{"compound": "La2CoTi3O10", "space_group": "I-4m2", "method": "r2SCAN+U and HSE06", "remark": "signs depend on the cell's orientation", "e15 [C/m2]": 0.02, "e31 [C/m2]": -0.10}
{"compound": "hexagonal W3MoSe2S6", "space_group": "P-6m2", "method": "r2SCAN+rVV10 and r2SCAN", "highest thickness-shear piezoelectric coupling K² [%]": 0.0, "highest e31,f under substrate clamping [C/m2]": 0.05, "energy-harvesting figure of merit FOM_max [GPa]": 0.02}
{"compound": "monoclinic CaScAlSiO6", "space_group": "C2", "method": "r2SCAN", "rms vibrational amplitude of Ca in the a direction at 298 K [angstrom]": 0.104, "Ca rms displacement from equilibrium along b, ⟨u_b²⟩^(1/2), at 298 K [angstrom]": 0.076, "root-mean-square displacement of calcium along the c axis at 298 K [angstrom]": 0.082, "rms vibrational amplitude of Sc in the a direction at 298 K [angstrom]": 0.069, "Sc rms displacement from equilibrium along b, ⟨u_b²⟩^(1/2), at 298 K [angstrom]": 0.064, "root-mean-square displacement of scandium along the c axis at 298 K [angstrom]": 0.062}
{"compound": "tetragonal SrLa2S2F4", "space_group": "I4/mmm", "method": "r2SCAN", "mass-specific isochoric heat capacity at 298 K [J/g·K]": 0.406}
{"compound": "brannerite-type MnV2O6", "space_group": "C2/m", "method": "r2SCAN+U", "mass-specific isochoric heat capacity at 298 K [J/g·K]": 0.651}
{"compound": "monoclinic KSbO2", "space_group": "C2/c", "method": "r2SCAN", "conduction-band Fröhlich electron–phonon coupling constant": 2.51, "electron polaron binding energy [meV]": 121, "e⁻ polaron eff. mass [m0]": 1.1, "dimensionless Fröhlich hole–phonon coupling constant": 5.65, "effective LO phonon energy ħω_LO [meV]": 46}
{"compound": "monoclinic CuCdGaS3", "space_group": "Cm", "system": "valence-band holes", "method": "r2SCAN + spin-orbit coupling", "remark": "The undoped crystal's own electrons and holes change the coefficient by 10 μV/K or more up to 10¹⁸ per cm³ at 600 K and up to 10¹⁹ at 900 K, and the second set's often at heavier doping and lower temperature too. Those values, of which some even have their sign reversed, hang on the gap, and on giving electrons and holes the same relaxation time. r2SCAN usually makes a gap too narrow. HSE06 gives these bands a gap of 1.42 eV", "maximum PF/τ at room temperature [×10¹⁰ W/(m K² s)]": 13, "maximum PF/τ at 600 K [×10¹⁰ W/(m K² s)]": 23, "maximum PF/τ at 900 K [×10¹⁰ W/(m K² s)]": 31}
{"compound": "hexagonal Mn3Sn", "method": "r2SCAN", "highest phonon frequency ω_max [cm^-1]": 234, "phonon band center [cm^-1]": 153, "Debye temperature from the mean lattice vibrational frequency [K]": 294, "largest phonon band gap [cm^-1]": 0, "energy of zero-point lattice vibrations [meV/atom]": 28.5, "mass-specific isochoric heat capacity at 298 K [J/g·K]": 0.335}
{"compound": "triclinic CaAsO3", "space_group": "P-1", "system": "valence-band holes", "method": "r2SCAN + spin-orbit coupling", "thermopower S with 1e+18 carriers/cm³ at room temperature [μV/K]": 705, "thermopower S with 1e+19 carriers/cm³ at room temperature [μV/K]": 506, "thermopower S with 1e+20 carriers/cm³ at room temperature [μV/K]": 308, "thermopower S with 1e+21 carriers/cm³ at room temperature [μV/K]": 113}
{"compound": "orthorhombic Bi2SiO5", "space_group": "Cmc2_1", "system": "n-type conduction", "method": "HSE06 + spin-orbit coupling", "thermopower S with 1e+18 carriers/cm³ at 900 K [μV/K]": -610, "thermopower S with 1e+19 carriers/cm³ at 900 K [μV/K]": -412, "thermopower S with 1e+20 carriers/cm³ at 900 K [μV/K]": -218, "thermopower S with 1e+21 carriers/cm³ at 900 K [μV/K]": -52}
{"compound": "triclinic Ba6Nb2O11", "space_group": "P1", "method": "r2SCAN", "electronic dielectric constant": 4.04, "ionic dielectric constant ε_ion": 18.4, "refractive index": 2.01, "birefringence": 0.025, "R (below Eg)": 0.112, "electronic polarisability [Å³ per formula unit]": 40.3}
{"compound": "hexagonal Rb2PdF6", "space_group": "P6_3mc", "method": "r2SCAN", "highest phonon frequency ω_max [cm^-1]": 624, "frequency of the uppermost LO branch as q → 0 [cm^-1]": 624, "phonon band center [cm^-1]": 246, "Debye temperature from the mean lattice vibrational frequency [K]": 472, "largest phonon band gap [cm^-1]": 239, "energy of zero-point lattice vibrations [meV/atom]": 45.7}